Simulation summary

clean TiN(100) surface, (ethylcyclopentadienyl)(pyrrolyl)ruthenium adsorbed on a full inhibitor layer of acetylacetone (enol) (bound by Hacac → C5H7O2* + ½ H2; 3.4 per nm²), less one molecule per cell,, surface cell area 1.78 nm²; transition-state theory on r2SCAN+rVV10 (remark: not checked against measurements; with estimated vibrations); Arrhenius activation energy for molecular desorption (250 °C) 0.57 eV; log10 of the prefactor of molecular desorption in s⁻¹ at 250 °C 18.0; log10(k_des/s⁻¹) for molecular desorption at 150 °C 11.1; log10(k_des/s⁻¹) for molecular desorption at 250 °C 12.4
methylated amorphous SiO2 (a model of SiOCH), with 2.8 Si-CH3 and 1.4 OH per nm², Si(NCO)4 adsorbed, 1.45 nm² cell; optB88-vdW//r2SCAN+rVV10 (remark: not checked against measurements; one patch of a glass that a learned potential made; the slab may have a lower form); adsorption energy of the intact molecule, negative when bound -1.06 eV
amorphous HfO2 with 6.7 OH per nm², Hf(NO3)4 adsorbed on a full inhibitor layer of butanethiol (bound by BuSH + OH* → C4H9S* + H2O; 3.3 per nm²), less one molecule per cell,, 1.19 nm² cell; r2SCAN+rVV10 (remark: one patch of a glass that a learned potential made); shortest distance from the molecule's O to the surface's H 2.23 Å; shortest distance from the molecule's Hf to the surface's O 2.16 Å; height of the precursor's Hf relative to the undisturbed layer's topmost non-H atom 0.3 Å; net Bader charge of the adsorbed molecule -0.19 e
clean RuO₂(110) surface, tetrakis(dimethylamido)hafnium adsorbed, supercell area 1.18 nm², p_gas = 10 Pa; transition-state theory on optB88-vdW//r2SCAN+rVV10 (remark: not checked against measurements; its electronic state is in doubt; r2SCAN+rVV10's magnetism here may be an artefact); log10(equilibrium coverage) of the molecularly adsorbed species at 250 °C, as a fraction of sites and with reactions neglected 0.0
bare (0001) face of ruthenium, TiBr4 adsorbed on a full inhibitor layer of butanethiol (bound by BuSH → C4H9S* + ½ H2; 5.7 per nm²), surface cell area 1.57 nm²; optB88-vdW//r2SCAN+rVV10 (remark: not checked against measurements); adsorption energy of the intact molecule, negative when bound -0.85 eV
bare (111) face of copper, bis(cyclopentadienyl)nickel adsorbed on a full inhibitor layer of aniline (bound by aniline → C6H6N* + ½ H2; 5.4 per nm²), supercell area 1.48 nm², p_gas = 10 Pa; transition-state theory on rev-vdW-DF2//r2SCAN+rVV10 (remark: not checked against measurements; with estimated vibrations); log10(equilibrium coverage) of the molecularly adsorbed species at 250 °C, as a fraction of sites and with reactions neglected -10.0
Si(100)-(2×1), with one H on each dimer atom, carrying the product of Ru(chd)(CO)3 → Ru(chd)(CO)2* + CO, reaction RuH(chd)(CO)2* + H2 → RuH(chd)(CO)(H2)* + CO, 1.18 nm² cell; optB88-vdW//r2SCAN+rVV10 (remark: not checked against measurements; an unconfirmed saddle; other bonds change too; the saddle may be that of another motion); activation energy E_a referenced to the adsorbed state 1.74 eV; transition-state energy referenced to the reactants at infinite separation 1.66 eV
(2×1) oxygen-covered W(110) surface (½ ML in threefold sites), bis(ethylcyclopentadienyl)ruthenium adsorbed, surface cell area 1.13 nm²; transition-state theory on rev-vdW-DF2//r2SCAN+rVV10 (remark: not checked against measurements); Arrhenius activation energy for molecular desorption (250 °C) 0.75 eV; log10(k_des/s⁻¹) for molecular desorption at 150 °C 8.1; log10(k_des/s⁻¹) for molecular desorption at 250 °C 9.9; log10(k_des/s⁻¹) for molecular desorption at 350 °C 11.0; log10(k_des/s⁻¹) for molecular desorption at 450 °C 11.8